Task: estimate the r²SCAN+rVV10 result for the band of the bend of CH bonded to two C and two Ta (the 2nd highest in wavenumber of 9 such; 2 modes per cell) at the reacting site after the step RuCp2 → Ru(C5H5)* + C5H5* on bare Ta(110) (1.2 nm² cell) (remark: not checked against measurements; the product may have lower forms).
Answer: infrared intensity (per cell, field normal to the surface) 0.0 km/mol

Q: What does HISS give for an O vacancy near the a-Al2O3/ZnO(11-20) interface (interface 2, depth 4.2 Å into a-Al2O3, 3 aluminum neighbors) (remark: one site in one model; one charge is only metastable; not converged with the cell's size; a lower structure may be missing; the same calculation in HSE06 missed its lab check)?
A: The transition level above valence band of ZnO (+2/+1) is 6.12 eV and the transition level above valence band of ZnO (+2/0) is 4.70 eV.